Computed values

Task: estimate the PET-MAD-S 1.6 (machine-learned potential) result for In3Al2N2P3 (R3m).
Answer: lowest q = 0 optical phonon frequency ν_opt (minus sign if imaginary) 42.52 cm⁻¹

Task: estimate the MACE-MPA-0 (machine-learned potential) result for Cd3HfRh8 (P3m1).
Answer: lowest q = 0 optical phonon frequency ν_opt (minus sign if imaginary) -36.84 cm⁻¹

Task: estimate the rVV10 result for C7H8N4Te (P21).
Answer: lowest q = 0 optical phonon frequency ν_opt (minus sign if imaginary) 30.50 cm⁻¹

Task: estimate the PBEsol+D3(BJ) result for AgPS2 (P4mm).
Answer: lowest q = 0 optical phonon frequency ν_opt (minus sign if imaginary) -193.6 cm⁻¹